Simulation summary

[r²SCAN] ZrRuO4 (P2/c): theoretical minimum direct band gap = 0.25 eV
[r²SCAN+U] VO2 (vanadium dioxide) (#82): theoretical minimum direct band gap = 0.23 eV